DFT results

When NbVSe5 in #62 is calculated with r²SCAN, the enthalpy of formation is -0.42 eV per atom.
When KScS2 in #164 is calculated with LDA, the enthalpy of formation is -1.91 eV per atom.
When ZrFeRhGa in #216 is calculated with HSE06, the enthalpy of formation is -0.53 eV per atom.
We ran PET-MAD-S 1.6 (machine-learned potential) on MgZnSSe in #186 and found that its enthalpy of formation is -1.26 eV per atom.
We ran r2SCAN+rVV10 on Pb3SnSe3Te in R3m and found that its enthalpy of formation is -0.56 eV per atom.
We ran PBEsol on MnHgSe2 in R-3m and found that its enthalpy of formation is -0.32 eV per atom.
We ran PBEsol on Ba2Sr3Pd in #71 and found that its enthalpy of formation is -0.20 eV per atom.
When NaICl6 in R-3 is calculated with r2SCAN-L, the enthalpy of formation is -0.65 eV per atom.
We ran RPA@r2SCAN on ScWO4 in #65 (remark: doubtful: it includes the strain energy of another functional's geometry) and found that its enthalpy of formation is -2.77 eV per atom.
When In2TlAl2Sb5 in #44 is calculated with SCAN+rVV10, the enthalpy of formation is -0.10 eV per atom.
We ran LDA on AuNiSn in #129 (remark: doubtful: it includes the strain energy of another functional's geometry) and found that its enthalpy of formation is -0.08 eV per atom.
We ran HSE06 on Cs3KAu2P2 in #6 and found that its enthalpy of formation is -0.47 eV per atom.
When CaAg2Ga in #166 is calculated with LDA, the enthalpy of formation is -0.28 eV per atom.
When Ti2PdAu in #225 is calculated with RPA@r2SCAN, the enthalpy of formation is -0.39 eV per atom.
When Sr6AsN in C2/m is calculated with PET-MAD-S 1.6 (machine-learned potential), the enthalpy of formation is -0.61 eV per atom.
When BaSrCuZn in R3m is calculated with r2SCAN+D3(BJ)-ATM, the enthalpy of formation is -0.10 eV per atom.
We ran r2SCAN+rVV10 on YFe2SiP in #107 and found that its enthalpy of formation is -0.76 eV per atom.
When RbLiTeF6 in P312 is calculated with PET-MAD-S 1.6 (machine-learned potential), the enthalpy of formation is -2.61 eV per atom.
We ran HSE06 on TaTiWMo in F-43m (remark: doubtful: it includes the strain energy of another functional's geometry) and found that its enthalpy of formation is -0.01 eV per atom.
When V5MoN6 in #189 is calculated with PET-OMat-S (machine-learned potential), the enthalpy of formation is -1.13 eV per atom.
When InGaSSe in #160 is calculated with optB88-vdW (remark: doubtful: it includes the strain energy of another functional's geometry), the enthalpy of formation is -0.58 eV per atom.
When GeSc4STe6 in #164 is calculated with HSE06 (remark: doubtful: it includes the strain energy of another functional's geometry), the enthalpy of formation is -1.22 eV per atom.
When TiCr3N4 in #221 is calculated with BEEF-vdW (remark: not the ground state), the enthalpy of formation is -0.70 eV per atom.
We ran PET-OMAD-S (machine-learned potential) on Sn7Ge in #121 and found that its enthalpy of formation is 0.01 eV per atom.
When In3BNSb3 in #160 is calculated with PET-OMat-S (machine-learned potential), the enthalpy of formation is 0.36 eV per atom.
When RbNaH2 in #38 is calculated with SevenNet-l3i5 (machine-learned potential), the enthalpy of formation is -0.10 eV per atom.
We ran rMS-RPBEl on Ca3ZnO in #221 and found that its enthalpy of formation is -1.11 eV per atom.
We ran BLYP on Sc6Ga2N in #225 (remark: doubtful: it includes the strain energy of another functional's geometry) and found that its enthalpy of formation is -0.80 eV per atom.
When KNaAsH in P3m1 is calculated with r²SCAN, the enthalpy of formation is -0.44 eV per atom.
We ran MACE-MPA-0 (machine-learned potential) on SrPbO2 in Pmmn (remark: doubtful: it relaxed to a cell whose proportions differ from the given one's by over 8%) and found that its enthalpy of formation is -1.98 eV per atom.
We ran SevenNet-0 (machine-learned potential) on La2Ni8AlSi in #71 and found that its enthalpy of formation is -0.52 eV per atom.
When Ba2Sr2Bi2O in #139 is calculated with r2SCAN+rVV10, the enthalpy of formation is -1.64 eV per atom.